Calculated properties

| Crystal | Case | Functional | Remark | k_t² [%] |
|---|---|---|---|---|
| wurtzite ZnO doped with 16.7% Be on the cation sites | 0 GPa, Zn40Be8O48 quasirandom supercell, single configuration | PBEsol | not checked against measurements | 5.6 |
| Zn/Si co-substituted wurtzite AlN with cation-site fractions of 16.7% Zn and 16.7% Si | (0001)-oriented film at +3% biaxial strain, single Al32Zn8Si8N48 special quasirandom structure | r2SCAN+rVV10 | this method missed its lab check | 9.9 |
| wurtzite AlN doped with Sc (25% of all cation sites), with the dopants restricted to alternating c-planes | no external stress, supercell composition Al36Sc12N48 | r2SCAN | the same calculation in r2SCAN+rVV10 missed its lab check | 10.9 |
| wurtzite Zn0.67Mg0.33O doped with Al (8.33% of cation sites), charge-compensated by cation vacancies (4.17% of cation sites) | 0 GPa, Zn26Mg16Al4O48 quasirandom supercell, single configuration | r2SCAN | not checked against measurements | 18.2 |
| Ca/Si co-substituted wurtzite GaN with cation-site fractions of 25% Ca and 25% Si | 0 GPa, Ga24Ca12Si12N48 quasirandom supercell, single configuration | r2SCAN+rVV10 | not checked against measurements | 5.5 |
| wurtzite AlN doped with 33.3% In on the cation sites | (0001)-oriented film at -2% biaxial strain, single Al32In16N48 special quasirandom structure | r2SCAN | the same calculation in r2SCAN+rVV10 missed its lab check | 2.6 |
| Ca/Hf co-substituted wurtzite GaN with cation-site fractions of 8.33% Ca and 8.33% Hf | (0001)-oriented film at -2% biaxial strain, single Ga40Ca4Hf4N48 special quasirandom structure | PBEsol | not checked against measurements | 1.4 |
| wurtzite Al0.67Sc0.33N doped with 4.17% Y on the cation sites | 0 GPa, Al30Sc16Y2N48 quasirandom supercell, single configuration | r2SCAN+rVV10 | this method missed its lab check | 22.6 |